Task: estimate the DFT (LDA) result for the (0 1 0) surface of HfTi2CN2 (Imm2, no. 44) (4.3 Å film).
Answer: work function 3.13 eV

Task: estimate the PBE+D3 result for a 2D form of rhombohedral zinc indium sulfide (R3m, no. 160) (1 layer) (remark: doubtful).
Answer: work function 3.94 eV

Q: What does DFT-PBE give for a (111) surface slab of Cu3Al (about 8 Å thick, with Sb for the outermost Al) (remark: doubtful)?
A: The work function is 4.41 eV.

Task: estimate the DFT-PBE result for the (100) surface of MgZn (Pmmn) (4.7 Å film).
Answer: work function 3.69 eV

Task: estimate the DFT (LDA) result for the (1 0 0) surface of V3B2 (P4/mbm, no. 127) (5.7 Å film).
Answer: work function 4.44 eV

Q: What does DFT-PBEsol give for a neutral tantalum monovacancy in a sheet of tantalum disulfide (TaS2) (36-atom cell)?
A: The work function is 5.32 eV.

Task: estimate the DFT-PBEsol result for the (0001) surface of In3Ag2 (P-3m1, no. 164) (11.7 Å film).
Answer: work function 4.17 eV

Q: What does DFT-r2SCAN give for the (1 1 0) surface of ordered Ta0.25Nb0.75 (Fm-3m, no. 225) (11.7 Å film)?
A: The work function is 4.66 eV.

Task: estimate the DFT-PBE result for the (1 1 0) surface of CsCl-type cobalt aluminide (8.0 Å film).
Answer: work function 4.87 eV

Task: estimate the DFT-PBEsol result for a (0001) surface slab of cobalt (Co) (about 12 Å thick).
Answer: work function 5.16 eV

Task: estimate the DFT-r2SCAN result for a (0001) film of Te (about 14 Å thick).
Answer: work function 4.74 eV

Q: What does DFT-PBEsol give for the (10-11) surface of Co6NbGe6 (P6/mmm, no. 191) (7.5 Å film)?
A: The work function is 4.90 eV.

Q: What does r²SCAN+rVV10 give for the (0 0 1) surface of Ti2FeS4 (C2/m, no. 12) (5.0 Å film) (remark: doubtful)?
A: The work function is 5.21 eV.

Task: estimate the TPSS result for the (1 0 0) surface of VScGe2 (Pmn2_1, no. 31) (3.7 Å film).
Answer: work function 4.11 eV

Q: What does DFT-r2SCAN give for bismuth at the tantalum position in a sheet of SnTaS4 (1 in 6)?
A: The work function is 5.60 eV.

Q: What does r²SCAN+SOC give for the (0 0 1) surface of MnP-type SnPd (9.4 Å film)?
A: The work function is 4.35 eV.